Calculated properties

* one Ti atom on free-standing pristine monolayer 1H-MoS2, at 2% biaxial tension, at the transition state for passing through: r2SCAN+rVV10 deformation energy of the sheet 6.33 eV
* lone tin adatom on suspended monolayer 1H-WSe<sub>2</sub> with one W and three of its coordinating Se atoms missing, cut from the upper surface, at the transition state for crossing the sheet: r2SCAN+rVV10 deformation energy of the sheet 1.91 eV
* single Rh atom on freestanding 1H-phase MoSe<sub>2</sub> monolayer with both Se atoms removed from each of two neighbouring columns, at the transition state for crossing the sheet: r2SCAN+rVV10 deformation energy of the sheet 0.40 eV
* one Ga atom on free-standing pristine monolayer 1H-WSe2, at the transition state for passing through: r2SCAN+rVV10 deformation energy of the sheet 5.87 eV
* one Bi atom on free-standing graphene with a divacancy whose 4 rim atoms are replaced by O, at the transition state for passing through: r2SCAN+rVV10 deformation energy of the sheet 4.37 eV
* lone lithium adatom on suspended monolayer 1H-MoS<sub>2</sub> with one Mo and three of its coordinating S atoms missing, cut from the upper surface, at the transition state for crossing the sheet: r2SCAN+rVV10 deformation energy of the sheet 0.71 eV
* one Nb adatom on unsupported graphene with a four-atom hole (a C and its three first neighbours) whose 6 dangling bonds are each passivated by one H, at the transition state for crossing the sheet: r2SCAN+rVV10 deformation energy of the sheet 1.50 eV
* lone cadmium atom on a free-standing one-layer h-BN membrane with a 21.8° pentagon/heptagon tilt grain boundary of the B-B bonded type, at the transition state for crossing the sheet: r2SCAN+rVV10 deformation energy of the sheet 7.91 eV
* Au/1T-TiS<sub>2</sub> monolayer with one upper-face S monovacancy (one Au atom, no substrate), at the transition state for crossing the sheet: r2SCAN+rVV10 deformation energy of the sheet 1.67 eV
* single Ru atom on freestanding pristine monolayer MoS<sub>2</sub> in the 1H phase, at the transition state for crossing the sheet: r2SCAN+rVV10 deformation energy of the sheet 7.22 eV
* lone sodium adatom on suspended monolayer 1H-MoSe<sub>2</sub> with one Mo and three of its coordinating Se atoms missing, cut from the upper surface, at the transition state for crossing the sheet: r2SCAN+rVV10 deformation energy of the sheet 1.22 eV
* single Mo atom on freestanding 1H-phase MoS<sub>2</sub> monolayer with both S atoms removed from each of two neighbouring columns, at the transition state for crossing the sheet: r2SCAN+rVV10 (remark: a lower path may be missing) deformation energy of the sheet 2.80 eV
* one Ir atom on free-standing monolayer h-BN with a six-atom hole (one ring) whose 6 rim atoms each carry one H, at the transition state for passing through: r2SCAN+rVV10 (remark: the top is a crossing of two electronic states) deformation energy of the sheet 0.66 eV
* one Ir atom on free-standing monolayer 1T-ZrS2 with one S vacancy in the upper face, at the transition state for passing through: r2SCAN+rVV10 deformation energy of the sheet 1.52 eV
* one Mn atom on free-standing monolayer 1T-ZrS2 with two S vacancies, one in each face and as close as they can be, at the transition state for passing through: r2SCAN+rVV10 deformation energy of the sheet 1.12 eV
* single Nb atom on freestanding 1H-WS<sub>2</sub> monolayer with one S vacancy in the top S layer, at the transition state for crossing the sheet: r2SCAN+rVV10 deformation energy of the sheet 8.12 eV
* one Ag atom on free-standing monolayer 1H-WS2 with two neighbouring S vacancies in the upper face, at the transition state for passing through: r2SCAN+rVV10 deformation energy of the sheet 6.05 eV
* Al/1T-ZrS<sub>2</sub> monolayer with one upper-face S monovacancy (one Al atom, no substrate), at the transition state for crossing the sheet: r2SCAN+rVV10 deformation energy of the sheet 1.49 eV
* isolated Cr atom on substrate-free 1H-WS<sub>2</sub> single layer with a same-side S vacancy pair on nearest-neighbour sites of the upper face, at the transition state for crossing the sheet: r2SCAN+rVV10 deformation energy of the sheet 5.53 eV
* isolated K atom on substrate-free 1H-WS<sub>2</sub> single layer with a same-side S vacancy pair on nearest-neighbour sites of the upper face, at the transition state for crossing the sheet: r2SCAN+rVV10 deformation energy of the sheet 7.07 eV
* single Pd atom on freestanding monolayer 1H-WSe<sub>2</sub> with a V_W defect, at the transition state for crossing the sheet: r2SCAN+rVV10 deformation energy of the sheet 0.28 eV
* one Co atom on free-standing monolayer 1H-WS2 with O in place of one S of the upper face, at the transition state for passing through: r2SCAN+rVV10 deformation energy of the sheet 3.77 eV
* single Sn atom on free-standing monolayer 1H-WS<sub>2</sub> with one S of the top layer substituted by O, at the transition state for crossing the sheet: r2SCAN+rVV10 deformation energy of the sheet 8.64 eV
* one Cs atom on free-standing monolayer 1H-WS2 with two neighbouring empty S columns, at the transition state for passing through: r2SCAN+rVV10 deformation energy of the sheet 3.70 eV